DFT results

Q: What does DFT-PBEsol give for DyCoSn [Pnma, orthorhombic]?
A: The energy of formation is -0.54 eV per atom.

Q: What does DFT-HSE06 give for YNbO₂(SeO₃)₂ [P2₁/c, monoclinic]?
A: The volume is 17.4 Å³ per atom.

Q: What does DD-r²SCANH with spin-orbit coupling give for Ba₂La₂Se₅ [Cmce, orthorhombic]?
A: The theoretical band gap is 2.45 eV.

Task: estimate the r²SCAN's bands fitted to HSE06's (with spin-orbit coupling) result for PbBi2Se4 [R-3m].
Answer: band gap of the bands used, in HSE06 with spin-orbit coupling 0.06 eV